DFT-r2SCAN gives In3PAs2 (space group P3m1) (remark: doubtful) a mean κ_lat (T = 300 K) of 27.16 W/(m K), a basal-plane (⊥ c) lattice thermal conductivity at T = 300 K of 27.61 W/(m K), a κL,c(300 K) of 26.26 W/(m K) and a Tr(κL)/3 at 300 K with zero isotopic mass variance of 27.22 W/(m K).
DFT-HSE06 gives Au1 Mo1 Pt2 (space group P4/mmm, tetragonal) (in the unit cell of MoPt₂Cu) a computed band gap of 0.00 eV.
DFT-HSE06 gives Br1 Cl2 H1 Rb4 (space group P2/m, monoclinic) (uniaxial [100] strain of +1%, laterally clamped) a computed band gap of 4.40 eV.
DFT-HSE06 gives Al1 Au1 S2 (space group P2/c, monoclinic) (+0.75% [001] uniaxial strain) a computed minimum vertical band gap of 2.271 eV, an energy difference ΔE with respect to the unstrained lattice of 0.389 meV per atom and a uniaxial stress (tension positive) of 0.878 GPa.
PET-OMAD-S (machine-learned potential) gives Mg2 Se4 Si1 (space group Fd3̄m, cubic) (pressure: 1.5 GPa) a wavenumber of the lowest-lying optical phonon at the Brillouin zone centre (negative if imaginary) of 67.89 cm^-1.
r2SCAN+D3(BJ)-ATM gives Mg2Sc2MoWO8 (space group C2/m) (+1.5% uniaxial strain along [010], other dimensions held) (remark: not the ground state) a highest spin moment of any atom of 1.619 μB.
DFT-HSE06 predicts that PtB (space group P63/mmc) (remark: without LO-TO splitting) has an ω_max(Γ) of 753 cm^-1.
DFT-HSE06 predicts that Na3In2GaO6 (space group C2/m) (on the lattice of Ag3In2GaO6) has a computed band gap of 2.29 eV.
DFT-HSE06 gives Ba1 Hf1 Se3 (space group R3̄c, rhombohedral) (in the unit cell of BaHfS₃) a computed minimum vertical band gap of 1.173 eV.
r2SCAN+D3(BJ) gives S8 Sn1 Ti2 Zr1 (space group Cm, monoclinic) (remark: doubtful: the cell and its end members may not have kept one structure) a formation energy referenced to the P3m1 phases of TiSnS₄ and TiZrS₄ of 34.52 meV per atom.
PET-OMat-S (machine-learned potential) predicts that Fe2 O5 (space group C2/m, monoclinic) (remark: not the ground state) has a wavenumber of the lowest-lying optical phonon at the Brillouin zone centre (negative if imaginary) of 143.2 cm^-1.
r2SCAN+SOC gives Bi1 Cu2 Sn4 (space group R3̄m, rhombohedral) (remark: doubtful) a density of states N(E) averaged over approximately EF ± 0.2 eV of 0.428 states/eV per atom.
DFT-PBEsol gives Ti4N2PSe (space group P-6m2) an intrinsic resistivity at 300 K of 19.4 μΩ-cm.
DFT-PBEsol gives As2 Ba1 Ni2 (space group P3̄m1, trigonal) an E_form of -0.56 eV/atom.
DFT-PBEsol predicts that Br2 I4 In1 K2 Sc1 (space group P1̄, triclinic) (in the unit cell of Rb₂ScInI₄Br₂) has a wavenumber of the lowest-lying optical phonon at the Brillouin zone centre (negative if imaginary) of 23.08 cm^-1, an average high-frequency dielectric constant of 4.438 and a static refractive index n(0) averaged over directions of 2.107.
rev-vdW-DF2 predicts that O6 Se1 Te1 (space group R3̄, rhombohedral) (+2.4% [0001] uniaxial strain) has an average volume per atom of 11.2 A^3/atom.